First-principles data

r²SCAN gives calcium lanthanum platinum oxide (CaLa₂PtO₆) in P2₁/c, No. 14 (at 300 kelvin) a phonon thermal conductivity of 3.4 W/mK, an isotopically pure lattice thermal conductivity of 3.4 W/mK, a lattice thermal conductivity κL for 100 nm grains of 2.4 W/mK, a lattice thermal diffusivity (D_lat) of 1.4 mm²/s, a volumetric specific heat at constant volume of 2.44 MJ/(m³ K) and an anharmonic phonon line width in % of frequency (heat-capacity-weighted average) of 2.7.
r2SCAN+rVV10 predicts that barium strontium sulfide (Ba₂SrS₃) in P-3m1, No. 164 (at 600 kelvin) has a lattice thermal conductivity (κl) along [100] of 2.4 W/mK, a κL along b of 2.4 W/mK and a lattice thermal conductivity along [001] of 2.5 W/mK.
r²SCAN gives Ca5SnS6 in C2/m (at 300 K) a phonon thermal conductivity of 4.5 W/mK, an isotopically pure lattice thermal conductivity of 4.6 W/mK, a lattice thermal conductivity κL for 100 nm grains of 3.2 W/mK, a lattice thermal diffusivity (D_lat) of 2.8 mm²/s, a volumetric specific heat at constant volume of 1.64 MJ/(m³ K) and an anharmonic phonon line width in % of frequency (heat-capacity-weighted average) of 1.7.
r²SCAN gives Dy3NiGaS7 in P63 (at 300 K) a lattice thermal conductivity (κl) along [100] of 1.4 W/mK, a κL along b of 1.4 W/mK and a lattice thermal conductivity along [001] of 2.5 W/mK.
r²SCAN gives magnesium vanadium oxide (MgV₂O₆) in C2/c, No. 15 (at 300 kelvin) a lattice thermal conductivity (κl) along [100] of 3.0 W/mK, a κL along b of 2.9 W/mK and a lattice thermal conductivity along [001] of 5.2 W/mK.
r2SCAN+rVV10 predicts that CdI2-type MgI₂ (at 300 kelvin) has a lattice thermal conductivity (κl) along [100] of 3.8 W/mK, a κL along b of 3.8 W/mK and a lattice thermal conductivity along [001] of 0.71 W/mK.
r²SCAN predicts that thallium aluminum fluoride (TlAlF₄) in C2/c, No. 15 (at 300 kelvin) has a lattice thermal conductivity (κl) along [100] of 0.96 W/mK, a κL along b of 3.2 W/mK and a lattice thermal conductivity along [001] of 3.5 W/mK.
r²SCAN predicts that Na₂Tm₂B₂TeO₁₀ in P2₁/c, No. 14 (at 300 kelvin) has a lattice thermal conductivity (κl) along [100] of 3.0 W/mK, a κL along b of 3.1 W/mK and a lattice thermal conductivity along [001] of 4.6 W/mK.
r²SCAN predicts that strontium calcium copper oxide (SrCaCuO₃) in C2/m, No. 12 (at 600 kelvin) has a lattice thermal conductivity (κl) along [100] of 3.5 W/mK, a κL along b of 4.0 W/mK and a lattice thermal conductivity along [001] of 2.6 W/mK.
r2SCAN+rVV10 predicts that vanadium telluride (VTe) in P4/nmm, No. 129 (at 600 kelvin) has a phonon thermal conductivity of 4.2 W/mK, an isotopically pure lattice thermal conductivity of 4.3 W/mK, a lattice thermal conductivity κL for 100 nm grains of 3.2 W/mK, a lattice thermal diffusivity (D_lat) of 2.6 mm²/s, a volumetric specific heat at constant volume of 1.60 MJ/(m³ K) and an anharmonic phonon line width in % of frequency (heat-capacity-weighted average) of 1.7.
r2SCAN+rVV10 predicts that cadmium gallium tin arsenide (CdGa₂SnAs₄) in I-42m, No. 121 (at 600 kelvin) has a lattice thermal conductivity (κl) along [100] of 5.3 W/mK, a κL along b of 5.3 W/mK and a lattice thermal conductivity along [001] of 4.7 W/mK.
r2SCAN+rVV10 predicts that BaGdCuTe3 in Cmcm (at 300 K) has a phonon thermal conductivity of 1.5 W/mK, an isotopically pure lattice thermal conductivity of 1.6 W/mK, a lattice thermal conductivity κL for 100 nm grains of 1.2 W/mK, a lattice thermal diffusivity (D_lat) of 1.2 mm²/s, a volumetric specific heat at constant volume of 1.30 MJ/(m³ K) and an anharmonic phonon line width in % of frequency (heat-capacity-weighted average) of 2.4.